Computed values

Crystal  Symmetry  System  experimental value  Method  Remark  Electron band mass [m_e]
LaYSc2O6  Cm  +1% isotropic strain within the (001) plane  -  DFT (LDA)  -  1.39
tungstia (WO3)  Cmcm  -  WO3 (P21/c): electron mass = 0.9 m_e (298 K, approximate value)  revPBE  -  0.39
YScB2O6  R-3  +3% biaxial strain in (0001), no Poisson relaxation  -  DFT (LDA)  -  1.50
Cd4SeS3  P-43m  -  -  DFT-PBEsol  -  0.09
In2Al8P5Sb5  Cm  +4.5% [010] uniaxial strain, lateral dimensions fixed  -  DFT-PBE  -  0.10
PbBi2TiO6  R32  at 6 GPa  -  r²SCAN+rVV10  -  3.04
GaYN2  P3m1  -  -  DFT (LDA)  -  0.13
Hf3ZrO8  P-42m  -1.5% isotropic strain within the (001) plane  -  DFT (r2SCAN)  -  1.01
WMo3S8  Imm2  +1.5% [100] uniaxial strain, lateral dimensions fixed  -  PBE+D3(BJ)  doubtful  0.62
trilithium phosphide (Li3P)  P6/mmm  -  -  DFT-PBE  -  0.40
Pb4SSeTe2  Pmm2  -1.6% biaxial strain in the (001) plane  -  DFT (r2SCAN)  doubtful: the result may have an error that comes from the set-up or the analysis  0.17
Sc2InN3  C2/m  -  -  DFT (LDA)  -  0.41
ZnSiCl6  P3  -  -  DFT (r2SCAN)  -  1.43
HfGeSi2O8  Pmmm  under 10 GPa  -  DFT (r2SCAN)  -  0.55
AlB3N2As2  Pmm2  -  -  DFT (r2SCAN)  -  0.47
AlB3N4  Imm2  under 2 GPa  -  r²SCAN+D3(BJ)-ATM  -  0.62
H2NiSO5  C2/c  +1% uniaxial strain along [001]  -  DFT-PBE  doubtful  4.41
Rb3K3Ag2O2  P-4m2  -  -  DFT-PBEsol  doubtful: the gap is so narrow that the bands may be inverted  0.29
Ge2ZrTiO6  I4mm  -  -  DFT-PBEsol  -  0.43
Pb4HfZrSn2O12  Amm2  -1% isotropic strain within the (100) plane  -  DFT-PBEsol  -  0.33
Sc4InYN6  Cm  -  -  DFT-PBEsol  -  0.29
CaCd2P2  P-3m1  -2% biaxial strain in the (0001) plane  -  PBE+D3  -  0.11
La4O3S3  P2/m  under 3 GPa  -  DFT-PBEsol  -  0.81
Mg2Zn3O5  Cm  +4.5% shear strain between [010] and [001]  -  DFT-PBEsol  -  0.24
MgZn3Se2Te2  P3m1  +1.6% isotropic strain within the (0001) plane  -  AM05  -  0.14
high quartz (silicon(IV) oxide)  -  -1.6% isotropic strain within the (0001) plane  SiO2 (amorphous): electron mass = 0.5 m_e (film, tunnelling effective mass, thermally grown thin oxide, Fowler-Nordheim tunnelling)  DFT (r2SCAN)  -  0.53
MgCd2BeTe4  Cm  -  -  DFT-PBE  -  0.11
Sr2ScNbO6  I4/m  +3% uniaxial strain along [100], other dimensions held  -  DFT-PBEsol  doubtful: the result may have an error that comes from the set-up or the analysis  0.76
GaBN2  R3m  -  -  LDA (VWN)  -  0.44
BiSbSeTe2  -  sheet, +2% biaxial strain in its plane  -  rVV10  -  0.09
TiO2-II  Pbcn  +1.5% biaxial strain in the (010) plane  unstrained TiO2 (anatase, I41/amd): electron mass = 1 m_e (smallest effective mass, slightly oxygen-deficient)  GFN1-xTB (tight binding)  doubtful  3.57
CdSnS2  R3m  +1.5% uniaxial strain along [1-100]  -  LDA (VWN)  doubtful  0.38